Calculated properties

## NiTa₂P₃F₃ (space group Cm)
PBE+D3(BJ) results
density: 6.566 g/cm³
mean distance to the nearest neighbour: 2.152 Å
lattice constant a: 13.51 Å
lattice constant b: 2.719 Å
lattice constant c: 8.717 Å
β of the conventional cell: 115.7 °

## ordered HgSe₀.₅Te₀.₅ (space group R3m), under uniaxial strain of +2% in the [0001] direction
PBE results
energy relative to the unstrained cell: 1.986 meV/atom
uniaxial stress, positive in tension: 1.014 GPa

## In₂AlP₂As (space group P3m1)
r2SCAN results
hole mass (harmonic mean over directions): 0.195 m_e

## Sr₃SnTi₂O₉ (space group Cmmm)
PBE+U results
hole mass (harmonic mean over directions): 1.176 m_e